{"compound": "Ba₂P₇Br(100)", "space_group": "P2₁/m, monoclinic", "system": "Ba termination above Br", "method": "r2SCAN+rVV10", "scalar surface stress ½ Tr f (positive if tensile) [N/m]": -0.1}
{"compound": "double perovskite La₂ZnTiO₆(10-1)", "system": "O termination above O and O", "method": "DFT-r2SCAN", "scalar surface stress ½ Tr f (positive if tensile) [N/m]": 2.4}
{"compound": "Y₂Co₃Si₅(021)", "space_group": "Ibam, orthorhombic", "system": "Y₂Co₃Si₅ termination above Y₂Co₃Si₅", "method": "DFT-r2SCAN", "scalar surface stress ½ Tr f (positive if tensile) [N/m]": 1.9}
{"compound": "Sr2SiO4", "space_group": "Fddd", "system": "(111) surface, ending in Sr over O", "method": "DFT-r2SCAN", "scalar surface stress ½ Tr f (positive if tensile) [N/m]": 0.8}
{"compound": "BaPr2MnS5", "space_group": "I4/mcm", "system": "(101) surface, ending in half a plane of S over S and Pr", "method": "DFT-r2SCAN", "remark": "4f levels left out", "scalar surface stress ½ Tr f (positive if tensile) [N/m]": 0.3}
{"compound": "B2 VRu", "space_group": "Pm-3m", "system": "(110) surface, ending in VRu over VRu", "method": "DFT-r2SCAN", "scalar surface stress ½ Tr f (positive if tensile) [N/m]": 3.2}
{"compound": "paratellurite (TeO₂)", "system": "(100) surface, Te termination above O", "method": "DFT-r2SCAN", "scalar surface stress ½ Tr f (positive if tensile) [N/m]": 0.4}
{"compound": "Zr₅Si₃N(0001)", "space_group": "P6₃/mcm, hexagonal", "system": "half a layer of Zr₂N termination above Zr₃Si₃", "method": "DFT-r2SCAN", "scalar surface stress ½ Tr f (positive if tensile) [N/m]": 0.8}
{"compound": "stannite Cu₂CdSiTe₄(110)", "system": "half a layer of Cu termination above Te", "method": "r2SCAN+rVV10", "scalar surface stress ½ Tr f (positive if tensile) [N/m]": 0.2}
{"compound": "Er₆CoBr₁₀(011)", "space_group": "P-1, triclinic", "system": "Br termination above Br (out of ErBr), Br, Er (out of ErBr), Er and ErBr", "method": "r2SCAN+rVV10", "remark": "4f levels left out", "scalar surface stress ½ Tr f (positive if tensile) [N/m]": 0.0}
{"compound": "delta′-LiAl₃(110)", "space_group": "Pm-3m, cubic", "system": "half a layer of LiAl termination above 2 Al", "method": "DFT-r2SCAN", "scalar surface stress ½ Tr f (positive if tensile) [N/m]": 0.9}
{"compound": "Hf2(CN2)N2", "space_group": "P-3m1", "system": "(01-11) surface, ending in N over N and Hf2C", "method": "DFT-r2SCAN", "scalar surface stress ½ Tr f (positive if tensile) [N/m]": 3.1}
{"compound": "ordered Cd₀.₂Zn₀.₈Se(001)", "space_group": "I-4m2, tetragonal", "system": "half a layer of Cd termination above Se", "method": "DFT-r2SCAN", "scalar surface stress ½ Tr f (positive if tensile) [N/m]": -0.1}
{"compound": "ZrNi₄As₂(211)", "space_group": "P4₂/mnm, tetragonal", "system": "Ni termination above NiAs", "method": "DFT-r2SCAN", "scalar surface stress ½ Tr f (positive if tensile) [N/m]": 1.7}
{"compound": "CdPd₃O₄(110)", "space_group": "Pm-3n, cubic", "system": "half a layer of CdO₂ termination above Pd", "method": "DFT-r2SCAN", "scalar surface stress ½ Tr f (positive if tensile) [N/m]": 2.4}
{"compound": "Cu(SCN)₂(101)", "space_group": "P-1, triclinic", "system": "Cu(SCN)2 termination above Cu(SCN)2", "method": "r2SCAN+rVV10", "scalar surface stress ½ Tr f (positive if tensile) [N/m]": 0.0}